{"formula": "rock-salt sodium fluoride", "sg": "Fm-3m, cubic", "xc": "revPBE", "CBM effective mass [m0]": 0.58}
{"formula": "RuIrZnSn", "sg": "P4mm", "case": "(110) surface, 6.6 Å film", "xc": "GGA-PBE", "WF [eV]": 4.54}
{"formula": "SrCaTi2O6", "sg": "I-42m, tetragonal", "case": "neutral Vac_Ca, 40-atom supercell", "xc": "GGA-PBEsol", "calculated largest spacing between adjacent energy levels near the Fermi level [eV]": 2.214, "calculated ε(lowest unoccupied) − ε(highest occupied) [eV]": 0.000}
{"formula": "ScInGaN3(11-20) surface", "sg": "P3m1, trigonal", "case": "slab thickness = 4.8 Å", "xc": "GGA-PBEsol", "WF [eV]": 4.57}
{"formula": "TiRuIrAl", "sg": "P4mm, tetragonal", "case": "neutral Ru_Ir, supercell size: 32 atoms, reference: pure elements", "xc": "GGA-PBE", "remark": "doubtful: it includes the strain energy of another functional's geometry", "defect formation energy [eV]": 0.03}
{"formula": "zinc telluride(1 1 0) surface", "sg": "F-43m, cubic", "case": "slab thickness = 17.5 Å", "xc": "GGA-PBE", "calculated lowest direct bandgap [eV]": 1.418, "experiment": "bulk ZnTe (F-43m): band gap = 2.2 eV (approximate)"}
{"formula": "MgZnO2", "sg": "R3m", "case": "(11-20) surface, 8.1 Å film", "xc": "GGA-PBEsol", "EA [eV]": 3.63}
{"formula": "Co4SbAs3S4", "sg": "R3", "xc": "GGA-PBEsol", "density [g/cm^3]": 6.834, "average distance from each atom to its closest neighbor [angstrom]": 2.278, "cell length a [angstrom]": 7.912, "unit-cell edge length c [angstrom]": 9.554, "avg. distance from Sb to its 4 NNs [angstrom]": 2.432, "avg. distance from As to its 4 NNs [angstrom]": 2.350}
{"formula": "pyrite-type silicon diphosphide", "case": "Sb_Si, sublattice concentration 1/8", "xc": "LDA", "density of states N(E) averaged over approximately E_F ± 0.4 eV [states/eV per atom]": 0.135}
{"formula": "La4N3F3", "sg": "P2/m, monoclinic", "xc": "GGA-PBEsol", "avg. distance from F to its 4 NNs [angstrom]": 2.656}
{"formula": "MgPbF4", "sg": "P4/mmm, tetragonal", "xc": "HSE06@PBE", "calculated E_g [eV]": 5.02}
{"formula": "ScIn2Al3N6", "sg": "P3m1, trigonal", "case": "neutral Vac_Al (site 1 of 3), supercell size: 36 atoms, reference: pure elements", "xc": "GGA-PBEsol", "defect formation energy [eV]": 8.90}
{"formula": "Hf2ZrS4Se2", "sg": "C2/m", "case": "sheet, 2 layers", "xc": "r²SCAN", "EA [eV]": 5.12}
{"formula": "GaVC2", "sg": "P63mc, hexagonal", "xc": "GGA-PBEsol", "CBM effective mass [m0]": 0.64}
{"formula": "Si3CGe2", "sg": "P3m1, trigonal", "case": "neutral Cu_i, 36-atom supercell", "xc": "rev-vdW-DF2", "calculated ε(lowest unoccupied) − ε(highest occupied) [eV]": 0.000}
{"formula": "Sr3Ca", "sg": "P63/mmc, hexagonal", "xc": "PET-OMAD-S (machine-learned potential)", "enthalpy of formation [eV atom⁻¹]": 0.01}